First-principles data

Crystal; Symmetry; System; Functional; DOS near EF (about ±0.2 eV) [states/eV per atom]; Average in-plane normal stress (+ tensile, − compressive) [GPa]
In3Au2Sb; R3m, no. 160; (0001) plane strained biaxially by +2%, remaining dimensions unchanged; PBE; 0.383; 2.308